Formula, Space group, Method, Shear modulus (Hill average) [GPa], Young's modulus (Hill average) [GPa], Elastic constant C11 [GPa], Elastic constant C12 [GPa], Elastic constant C13 [GPa], Elastic constant C33 [GPa]
trigonal ordered PtTe1.5S0.5, "P-3m1, no. 164", HSE06+D3(BJ), 46.28, 115.4, 197.5, 62.18, 49.97, 67.41